DFT results

## monoclinic Rb2KInBr4 (space group P2/m)
r²SCAN+rVV10 results
average Bader volume of Rb: 29.3 Å3
average Bader volume of K: 22.3 Å3
average Bader volume of In: 32.8 Å3
average Bader volume of Br: 46.4 Å3